Sc<sub>3</sub>Pd<sub>12</sub>Al in No. 123, gold incorporated on the palladium sublattice (site 2 of 5), substitution level 1/24; r²SCAN+D3(BJ)-ATM; electronic density of states near the Fermi level (within about 0.4 eV): 0.592 states/eV per atom
NbCuSn in No. 62; DFT (PBEsol) (remark: without LO-TO splitting); highest phonon wavenumber at q = 0 (without LO–TO splitting): 272 cm⁻¹
manganese dicyanamide in No. 136, phosphorus incorporated on the nitrogen sublattice (next to 1 C), substitution level 1/24; PET-OMat-S (machine-learned potential) (remark: not the ground state); substitution energy E<sub>sub</sub>: 1.85 eV
Tl<sub>5</sub>BiTe<sub>4</sub> in No. 12, (1 1 0)-oriented surface, t<sub>film</sub> = 8.8 Å; DFT (LDA); ionization potential: 4.74 eV